Relaxed structures from a DFT study of Sn on Ga's site at the Ga core of the perfect 60° dislocation in GaAs (F-43m)

They can include metastable forms and reference structures, such as a clean host or a free molecule. Learned potentials proposed many of the starting structures, and made any amorphous part.

The defect in the dipole's cell (As288Ga287Sn, charge -1), relaxed in r2SCAN:
576
Lattice="18.9511 -19.7375 -0.8986 22.6495 19.7375 0.508 0 0 16.0337" pbc="T T T"
As 24.747 -0.443 -0.224
As 23.001 -3.717 0.014
Ga 18.332 -2.881 0
Ga 25.303 -2.871 0.016
Ga 23.171 -6.177 0.142
As 16.097 -3.755 0.085
As 20.651 -16.857 0.205
Ga 23.029 -16.023 0.203
As 23.191 -13.556 0.234
As 25.607 -10.271 0.231
Ga 20.922 -9.456 0.221
As 20.866 -6.997 0.163
As 27.958 -6.911 0.208
Ga 16.265 -6.196 0.222
As 30.347 -3.402 0.183
Ga 16.125 -16.039 0.258
As 16.276 -13.585 0.321
Ga 25.554 -12.761 0.251
Ga 18.577 -12.743 0.262
As 18.619 -10.288 0.265
Ga 27.953 -9.429 0.271
Ga 30.3 -5.96 0.273
Ga 14.067 -9.481 0.384
As 14.011 -7.059 0.389
Ga 11.646 -3.021 0.414
As 11.14 -0.646 0.382
As 11.785 -10.285 0.51
Ga 32.929 -2.713 0.462
Ga 9.473 -6.37 0.62
As 33.634 -0.322 0.613
Ga 35.995 0.421 0.634
As 7.16 -7.047 0.727
As 9.471 -3.987 0.742
As 40.451 -0.436 0.652
As 36.474 2.857 0.823
Ga 5.173 -2.854 0.874
Ga 1.214 0.444 1.042
Ga 32.131 3.983 1
Ga 34.443 7.047 0.955
As 5.716 -0.438 1.069
Ga 8.139 0.332 1.064
Sn 30.3 0.794 1.143
As 8.825 2.746 1.137
As 32.13 6.373 1.059
Ga 29.81 10.282 1.169
As 29.832 3.331 1.266
Ga 11.358 3.454 1.267
As 11.315 6.006 1.252
Ga 13.65 6.929 1.33
Ga 27.542 7.105 1.28
As 13.656 9.45 1.276
As 27.51 9.52 1.28
Ga 16.003 10.273 1.348
As 16.065 12.759 1.346
Ga 25.33 13.595 1.343
Ga 25.444 3.736 1.426
As 18.403 6.152 1.415
As 25.304 6.187 1.373
Ga 20.71 6.981 1.414
As 20.668 9.443 1.38
Ga 22.973 10.281 1.359
As 23.028 12.739 1.379
Ga 18.426 13.557 1.39
As 18.63 16.02 1.445
As 25.506 16.046 1.416
As 14.443 -0.544 1.545
As 16.25 2.836 1.469
As 23.203 2.862 1.528
Ga 18.553 3.685 1.503
Ga 21.004 16.866 1.457
Ga 16.671 0.386 1.673
As 21.344 -0.442 1.765
As 28.113 -0.381 1.82
Ga 23.598 0.42 1.757
As 19.512 -3.72 2.027
Ga 21.787 -2.883 1.99
As 26.585 -3.665 2.065
Ga 14.931 -2.931 2.072
Ga 28.921 -2.748 2.103
Ga 19.537 -16.023 2.217
Ga 22.037 -12.735 2.239
As 22.088 -10.271 2.228
Ga 24.418 -9.455 2.224
As 17.415 -7.018 2.227
As 24.379 -6.982 2.162
Ga 19.692 -6.174 2.16
Ga 26.704 -6.138 2.187
As 17.204 -16.884 2.25
As 19.708 -13.565 2.259
Ga 15.17 -12.741 2.339
As 29.117 -10.313 2.294
Ga 17.477 -9.465 2.274
As 31.474 -6.877 2.304
As 15.193 -10.304 2.372
Ga 12.868 -6.268 2.411
Ga 33.855 -6.117 2.443
As 12.749 -3.855 2.397
Ga 10.635 -9.523 2.539
As 34.022 -3.637 2.486
As 10.611 -7.124 2.597
Ga 36.458 -2.861 2.554
Ga 32.515 0.702 2.589
As 37.001 -0.435 2.66
Ga 39.372 0.418 2.666
Ga 6.074 -6.206 2.756
Ga 8.464 -3.094 2.789
Ga 35.435 3.765 2.84
As 6.162 -3.774 2.852
As 35.529 6.195 2.934
As 2.285 -0.413 3.04
As 33.141 3.051 2.959
As 9.054 -0.727 3.09
Ga 4.659 0.438 3.072
As 5.209 2.867 3.104
Ga 7.656 3.623 3.136
Ga 30.983 7.113 3.095
As 7.76 6.115 3.161
Ga 10.139 6.896 3.234
As 30.961 9.517 3.151
As 12.668 2.707 3.31
Ga 28.714 3.964 3.299
As 28.686 6.365 3.283
Ga 12.486 10.33 3.257
Ga 26.386 10.321 3.299
As 26.422 12.754 3.334
Ga 13.147 0.235 3.428
Ga 14.987 3.638 3.429
As 14.877 6.125 3.358
As 21.877 6.16 3.428
Ga 17.206 6.966 3.404
Ga 24.157 7.005 3.38
As 17.179 9.443 3.362
As 24.11 9.457 3.358
Ga 19.509 10.262 3.384
As 19.573 12.728 3.393
Ga 21.902 13.564 3.393
Ga 24.438 16.892 3.437
As 19.761 2.857 3.535
As 26.568 2.933 3.466
Ga 22.036 3.703 3.515
As 22.104 16.022 3.452
As 17.889 -0.447 3.728
Ga 20.147 0.409 3.728
As 24.799 -0.421 3.811
Ga 27.017 0.524 3.778
As 23.009 -3.707 4.025
Ga 18.331 -2.882 4.01
Ga 25.314 -2.859 4.026
As 16.096 -3.758 4.095
As 20.649 -16.856 4.212
Ga 23.028 -16.023 4.211
As 23.189 -13.556 4.242
As 25.605 -10.272 4.239
Ga 20.923 -9.454 4.23
As 20.869 -6.993 4.172
As 27.954 -6.916 4.214
Ga 16.263 -6.198 4.231
Ga 23.176 -6.17 4.15
As 30.325 -3.424 4.182
Ga 16.11 -16.042 4.263
As 16.269 -13.586 4.329
Ga 25.553 -12.763 4.259
Ga 18.573 -12.744 4.269
As 18.619 -10.288 4.273
Ga 27.952 -9.433 4.279
Ga 30.295 -5.976 4.275
Ga 14.064 -9.487 4.392
As 14.009 -7.064 4.397
Ga 11.646 -3.022 4.423
As 11.142 -0.647 4.391
As 11.781 -10.296 4.518
Ga 32.87 -2.723 4.47
Ga 9.473 -6.371 4.629
As 33.448 -0.292 4.623
Ga 35.882 0.44 4.645
As 7.161 -7.049 4.736
As 40.447 -0.438 4.658
As 9.472 -3.988 4.751
As 36.446 2.862 4.828
Ga 5.175 -2.855 4.882
Ga 1.212 0.445 5.048
Ga 32.133 3.956 5.009
Ga 34.438 7.033 4.962
As 5.721 -0.439 5.076
Ga 8.142 0.331 5.071
As 8.826 2.745 5.145
As 32.126 6.349 5.069
As 29.887 3.144 5.231
Ga 29.812 10.28 5.18
Ga 11.358 3.454 5.275
As 11.315 6.006 5.259
Ga 13.65 6.928 5.337
Ga 27.544 7.109 5.301
As 13.655 9.45 5.283
As 27.511 9.523 5.295
As 18.403 6.15 5.424
As 25.304 6.196 5.39
Ga 20.71 6.98 5.426
As 20.669 9.442 5.39
Ga 16.002 10.273 5.355
Ga 22.973 10.279 5.369
As 23.029 12.736 5.388
As 16.065 12.76 5.351
Ga 18.426 13.557 5.398
Ga 25.331 13.593 5.356
As 25.508 16.044 5.426
As 16.25 2.835 5.479
As 23.198 2.863 5.543
Ga 18.553 3.685 5.514
Ga 25.431 3.749 5.464
As 18.629 16.019 5.451
Ga 21.003 16.863 5.464
As 14.443 -0.545 5.555
Ga 16.67 0.386 5.685
As 21.348 -0.441 5.777
As 28.261 -0.352 5.804
Ga 23.602 0.421 5.768
As 19.515 -3.718 6.036
Ga 21.79 -2.881 6
As 26.6 -3.651 6.074
Ga 14.93 -2.932 6.081
Ga 28.949 -2.764 6.125
Ga 30.257 0.909 6.05
Ga 19.532 -16.022 6.222
Ga 22.036 -12.733 6.246
As 22.09 -10.267 6.236
Ga 24.421 -9.45 6.232
As 17.416 -7.017 6.236
As 24.386 -6.974 6.17
Ga 19.694 -6.173 6.168
Ga 26.714 -6.13 6.194
As 17.194 -16.883 6.255
As 19.706 -13.564 6.266
Ga 15.173 -12.736 6.35
As 29.117 -10.313 6.302
Ga 17.478 -9.463 6.283
As 31.474 -6.879 6.309
As 15.194 -10.301 6.381
Ga 12.868 -6.271 6.42
Ga 33.854 -6.115 6.445
As 12.749 -3.858 6.406
Ga 10.635 -9.529 6.547
As 34.016 -3.63 6.48
As 10.611 -7.129 6.605
Ga 36.454 -2.859 6.555
As 36.964 -0.427 6.642
Ga 39.353 0.42 6.657
Ga 32.568 0.718 6.722
Ga 6.074 -6.208 6.766
Ga 8.463 -3.095 6.798
As 6.161 -3.776 6.862
Ga 35.452 3.779 6.86
As 35.532 6.204 6.948
As 2.293 -0.412 7.04
As 33.163 3.074 6.986
As 9.052 -0.728 7.099
Ga 4.664 0.44 7.077
As 5.211 2.868 7.11
Ga 7.657 3.624 7.143
Ga 30.993 7.104 7.106
As 7.761 6.115 7.169
Ga 10.139 6.895 7.242
As 30.962 9.509 7.159
As 12.666 2.706 7.318
Ga 28.763 3.914 7.262
As 28.708 6.322 7.275
Ga 12.486 10.328 7.265
Ga 26.389 10.314 7.317
As 26.423 12.749 7.348
Ga 13.144 0.234 7.436
Ga 14.985 3.638 7.437
As 14.875 6.124 7.366
As 21.878 6.159 7.439
Ga 17.204 6.964 7.412
Ga 24.157 7.008 7.396
As 17.179 9.44 7.367
As 24.109 9.458 7.371
Ga 19.508 10.261 7.391
As 19.574 12.725 7.398
Ga 21.902 13.562 7.4
Ga 24.439 16.895 7.442
As 19.761 2.858 7.547
As 26.596 2.918 7.469
Ga 22.037 3.703 7.532
As 22.107 16.02 7.456
As 17.892 -0.446 7.738
Ga 20.152 0.41 7.74
As 24.824 -0.429 7.809
Ga 27.049 0.502 7.768
As 23.015 -3.705 8.033
Ga 18.332 -2.881 8.018
Ga 25.323 -2.865 8.04
As 16.097 -3.757 8.103
As 20.65 -16.855 8.216
Ga 23.028 -16.022 8.217
As 23.19 -13.555 8.249
As 25.607 -10.271 8.247
Ga 20.924 -9.452 8.238
As 20.872 -6.991 8.18
As 27.958 -6.914 8.223
Ga 16.263 -6.198 8.24
Ga 23.179 -6.168 8.159
As 30.34 -3.429 8.201
Ga 16.117 -16.04 8.276
As 16.271 -13.584 8.34
Ga 25.554 -12.761 8.267
Ga 18.575 -12.742 8.279
As 18.62 -10.286 8.282
Ga 27.953 -9.432 8.287
Ga 30.302 -5.982 8.285
Ga 14.063 -9.488 8.402
As 14.008 -7.065 8.406
Ga 11.645 -3.025 8.431
As 11.139 -0.65 8.399
As 11.78 -10.298 8.529
Ga 32.89 -2.736 8.483
Ga 9.472 -6.375 8.638
As 40.458 -0.438 8.639
As 7.16 -7.056 8.744
As 33.523 -0.318 8.681
Ga 35.933 0.44 8.671
As 9.47 -3.991 8.759
As 36.455 2.867 8.848
Ga 5.174 -2.853 8.89
Ga 1.219 0.445 9.043
Ga 32.132 3.949 9.04
Ga 34.436 7.032 8.978
As 5.719 -0.438 9.085
Ga 8.141 0.332 9.08
As 32.125 6.343 9.087
As 8.825 2.746 9.153
Ga 29.811 10.272 9.189
As 29.894 3.109 9.251
Ga 11.357 3.454 9.283
As 11.314 6.005 9.268
Ga 13.649 6.927 9.346
Ga 27.566 7.061 9.307
As 13.655 9.449 9.291
As 27.52 9.488 9.3
As 18.4 6.151 9.432
As 25.312 6.183 9.396
Ga 20.706 6.982 9.434
As 20.665 9.443 9.398
Ga 16.002 10.269 9.359
Ga 22.969 10.281 9.379
As 23.027 12.739 9.397
As 16.067 12.755 9.351
Ga 18.427 13.555 9.401
Ga 25.327 13.601 9.361
As 18.633 16.018 9.447
As 25.506 16.05 9.432
As 16.247 2.835 9.486
As 23.216 2.86 9.55
Ga 18.55 3.686 9.522
Ga 25.458 3.736 9.476
Ga 21.007 16.864 9.466
As 14.439 -0.546 9.562
Ga 16.665 0.385 9.69
As 21.366 -0.438 9.78
As 28.284 -0.355 9.822
Ga 23.629 0.419 9.777
As 19.517 -3.717 10.044
Ga 21.793 -2.88 10.008
As 26.607 -3.652 10.087
Ga 14.929 -2.932 10.088
Ga 28.958 -2.765 10.144
Ga 30.299 0.878 10.111
Ga 19.542 -16.02 10.23
As 22.092 -10.266 10.244
Ga 24.423 -9.449 10.241
As 17.417 -7.016 10.244
As 24.388 -6.974 10.179
Ga 19.695 -6.171 10.176
Ga 26.716 -6.129 10.205
As 17.21 -16.88 10.263
As 19.711 -13.562 10.274
Ga 22.04 -12.731 10.255
As 29.117 -10.313 10.311
Ga 17.479 -9.463 10.292
As 31.476 -6.883 10.321
Ga 15.174 -12.736 10.36
As 15.195 -10.3 10.391
Ga 12.866 -6.272 10.428
Ga 33.86 -6.133 10.449
As 12.748 -3.859 10.414
As 34.038 -3.657 10.48
Ga 10.633 -9.531 10.558
As 10.61 -7.131 10.614
Ga 36.475 -2.867 10.559
As 37.05 -0.444 10.63
Ga 39.406 0.42 10.653
Ga 6.072 -6.206 10.771
Ga 8.462 -3.094 10.805
Ga 32.622 0.708 10.753
As 6.16 -3.774 10.869
Ga 35.45 3.779 10.88
As 2.286 -0.409 11.046
As 33.161 3.075 11.019
As 35.533 6.204 10.962
As 9.052 -0.727 11.107
Ga 4.66 0.44 11.085
As 5.209 2.868 11.118
Ga 30.989 7.099 11.122
Ga 7.655 3.624 11.151
As 7.76 6.116 11.177
As 30.96 9.505 11.17
As 12.666 2.707 11.327
Ga 28.801 3.855 11.335
As 28.719 6.279 11.294
Ga 10.139 6.896 11.251
Ga 12.486 10.326 11.275
Ga 26.385 10.32 11.304
As 26.421 12.754 11.346
Ga 13.144 0.235 11.445
Ga 14.984 3.639 11.446
As 14.875 6.125 11.376
As 21.877 6.159 11.442
Ga 17.204 6.967 11.421
Ga 24.158 7.002 11.4
As 17.177 9.443 11.377
As 24.109 9.455 11.374
Ga 19.506 10.263 11.399
As 19.572 12.728 11.406
Ga 21.901 13.566 11.408
As 19.762 2.858 11.55
As 26.608 2.902 11.487
Ga 22.039 3.702 11.533
As 22.105 16.024 11.463
Ga 24.438 16.897 11.45
As 17.887 -0.448 11.738
Ga 20.146 0.409 11.734
As 24.839 -0.428 11.822
Ga 27.079 0.486 11.802
As 23.014 -3.707 12.041
Ga 18.33 -2.882 12.025
As 16.095 -3.758 12.11
Ga 25.322 -2.866 12.051
As 20.654 -16.854 12.226
Ga 23.03 -16.022 12.227
Ga 20.925 -9.452 12.246
As 20.871 -6.992 12.188
As 27.959 -6.912 12.234
Ga 16.262 -6.199 12.248
Ga 23.178 -6.169 12.168
As 30.351 -3.423 12.215
Ga 16.127 -16.038 12.284
As 16.278 -13.583 12.347
As 23.192 -13.555 12.258
Ga 25.555 -12.761 12.275
Ga 18.579 -12.741 12.287
As 18.622 -10.286 12.29
As 25.608 -10.27 12.256
Ga 27.954 -9.43 12.296
Ga 30.304 -5.974 12.296
Ga 14.06 -9.49 12.41
As 14.007 -7.066 12.414
Ga 11.645 -3.022 12.439
As 11.139 -0.648 12.408
As 11.777 -10.302 12.538
Ga 32.922 -2.759 12.477
Ga 9.472 -6.371 12.645
As 33.682 -0.381 12.611
Ga 36.033 0.427 12.647
As 40.465 -0.437 12.659
As 7.159 -7.048 12.75
As 9.471 -3.988 12.767
Ga 5.172 -2.853 12.898
As 36.472 2.865 12.855
Ga 34.427 7.025 12.99
As 5.714 -0.437 13.093
Ga 8.137 0.332 13.088
Ga 1.222 0.446 13.058
Ga 32.093 3.93 13.071
As 32.117 6.329 13.101
As 8.824 2.746 13.162
Ga 29.809 10.281 13.193
As 29.891 3.022 13.348
Ga 11.357 3.454 13.292
As 11.314 6.006 13.277
Ga 27.546 7.1 13.281
As 13.655 9.451 13.302
As 27.51 9.516 13.289
As 18.402 6.152 13.44
As 25.309 6.18 13.397
Ga 13.649 6.929 13.355
Ga 20.709 6.981 13.441
As 20.667 9.444 13.405
Ga 16.002 10.271 13.372
Ga 22.972 10.282 13.383
As 23.026 12.74 13.404
As 16.066 12.756 13.366
Ga 18.426 13.554 13.412
Ga 25.329 13.596 13.367
As 25.504 16.047 13.441
As 16.249 2.836 13.494
Ga 18.552 3.686 13.527
Ga 25.456 3.727 13.485
As 18.637 16.016 13.461
Ga 21.01 16.866 13.477
As 14.443 -0.544 13.57
As 23.208 2.862 13.552
Ga 16.671 0.386 13.698
As 21.341 -0.444 13.774
Ga 23.593 0.418 13.762
As 28.297 -0.357 13.854
Ga 21.787 -2.884 14.013
As 19.512 -3.72 14.051
As 26.599 -3.66 14.096
Ga 14.931 -2.93 14.097
Ga 28.943 -2.751 14.144
Ga 19.543 -16.021 14.24
Ga 24.42 -9.452 14.25
As 24.384 -6.979 14.188
Ga 19.693 -6.174 14.184
Ga 26.709 -6.133 14.215
As 17.213 -16.881 14.273
As 19.711 -13.563 14.284
Ga 22.039 -12.733 14.264
As 22.09 -10.269 14.253
As 29.117 -10.312 14.32
Ga 17.478 -9.463 14.299
As 17.416 -7.017 14.252
As 31.474 -6.875 14.334
Ga 15.177 -12.736 14.366
As 15.196 -10.301 14.398
Ga 12.869 -6.268 14.436
As 12.75 -3.855 14.422
Ga 30.343 0.78 14.382
Ga 33.858 -6.125 14.466
As 34.037 -3.649 14.502
Ga 10.635 -9.522 14.563
As 10.612 -7.123 14.621
Ga 36.475 -2.865 14.571
Ga 32.711 0.632 14.593
As 37.053 -0.445 14.659
Ga 39.405 0.418 14.675
Ga 6.072 -6.206 14.78
Ga 8.462 -3.094 14.814
As 6.16 -3.774 14.877
Ga 35.447 3.774 14.885
As 33.173 3.033 15.009
As 35.539 6.2 14.966
As 9.052 -0.726 15.115
As 2.283 -0.41 15.063
Ga 4.658 0.439 15.097
As 5.209 2.868 15.128
Ga 30.976 7.119 15.118
Ga 7.655 3.624 15.161
As 7.761 6.116 15.186
As 30.961 9.522 15.174
As 12.667 2.707 15.335
Ga 28.747 3.982 15.26
As 28.678 6.377 15.281
Ga 10.139 6.896 15.26
Ga 12.486 10.331 15.285
Ga 26.388 10.315 15.315
As 14.876 6.125 15.384
Ga 17.205 6.967 15.429
Ga 24.161 7.005 15.401
As 17.179 9.443 15.387
As 24.109 9.456 15.381
Ga 19.508 10.264 15.408
As 19.572 12.729 15.418
As 26.422 12.75 15.356
Ga 21.901 13.566 15.417
Ga 13.146 0.236 15.452
As 26.609 2.896 15.486
Ga 14.987 3.638 15.454
Ga 22.037 3.701 15.538
As 21.88 6.159 15.45
As 22.103 16.025 15.476
Ga 24.437 16.896 15.461
As 19.761 2.858 15.558
As 17.893 -0.446 15.75
Ga 20.153 0.41 15.746
Ga 26.975 0.437 15.754
